Task: estimate the DFT-PBE result for substitutional W on the Mo site (W_Mo) in tetragonal MoGeSi (I4mm) (1 in 9) (remark: doubtful: it includes the strain energy of another functional's geometry).
Answer: substitutional energy 0.5 eV

Task: estimate the LAK result for an atomically thin sheet of monoclinic WSSe (Cm) (1 layer) (remark: doubtful).
Answer: IP 6.0 eV

Q: What does DFT-PBE give for the tetragonal palladium sulfide Pd4S (1 0 0) surface (P-421c) (7.8 Å film)?
A: The average nearest-neighbor distance is 2.273 Å, the separation of the film's two opposite outermost atomic planes is 6.991 Å and the separation of the closest pair of atoms is 2.207 Å.

Q: What does DFT-PBE give for a neutral Au monovacancy (V_Au) in cubic Au-Bi compound Au2Bi (Fd-3m) (24-atom cell)?
A: The density of states within about 0.4 eV of the Fermi energy is 0.289 states/eV per atom.